| crystal | case | functional | remark | result |
|---|---|---|---|---|
| gas-phase reaction BMe2(nPr) → BHMe2 + propene | - | r2SCAN-D4//ωB97M-V | the same calculation in ωB97M-V missed its lab check; the saddle lies below the separated products | enthalpy of activation at 298 K (one step) 121.4 kJ mol⁻¹ |
| gas-phase reaction Si(CH3)2(N(CH3)2)2 + HOSiH2OSiH2OH → Si(CH3)2(N(CH3)2)(OSiH2OSiH2OH) + HN(CH3)2 | second reactant: a molecular model of a pair of neighbouring silanols; surface modeled: silica | r2SCAN-D4//ωB97X-D3(BJ) | not checked against measurements; a proton relay through the neighboring OH wasn't searched, and can be far lower; part of the path wasn't followed, so the barrier may be higher | 298 K activation enthalpy for the singlet channel measured from the separated-reactant asymptote 18.8 kJ mol⁻¹ |
| gas-phase reaction SiH3OCH(CH2N(CH3)2)(CH3) → SiHOCH(CH2N(CH3)2)(CH3) + H2 | - | RPBE//PBE0-D3(BJ) | the same calculation in ωB97M-V missed its lab check on main-group barriers | activation enthalpy at 298 K (one step) 223.9 kJ mol⁻¹ |
| gas-phase reaction C6H5NH2 + cyclo[OSiH2OSiH2OSiH2] → C6H5NHSiH2OSiH2OSiH2OH | second reactant: a molecular model of a siloxane ring of three Si; surface modeled: silica | r2SCAN-D4//ωB97X-D3(BJ) | not checked against measurements | 298 K activation enthalpy for the singlet channel measured from the separated-reactant asymptote 112.1 kJ mol⁻¹ |